First-principles data

Q: What does rev-vdW-DF2 give for TiCp2 adsorbed on Al-terminated Al3Ti(110) (remark: a bond is so stretched that an adsorbate may be little more than its pieces; some starts fell apart, so it may be short-lived)?
A: The minimum bond length from adsorbed-species titanium to surface aluminum is 2.75 angstrom, the minimum bond length from adsorbed-species carbon to surface aluminum is 2.29 angstrom, the largest Ti-C bond length inside the adsorbate is 2.44 angstrom and the max. C-C bond length (adsorbate) is 1.43 angstrom.

Q: What does rev-vdW-DF2 give for Ti(CH3NCH2)(N(CH3)2)3 adsorbed on Al-terminated γ-TiAl(110)?
A: The minimum bond length from adsorbed-species titanium to surface aluminum is 2.94 angstrom, the shortest adsorbate-surface Ti-Ti bond length is 2.95 angstrom, the minimum bond length from adsorbed-species carbon to surface aluminum is 2.12 angstrom, the minimum bond length from adsorbed-species carbon to surface titanium is 2.48 angstrom, the minimum bond length from adsorbed-species hydrogen to surface titanium is 2.03 angstrom and the minimum bond length from adsorbed-species nitrogen to surface aluminum is 1.96 angstrom.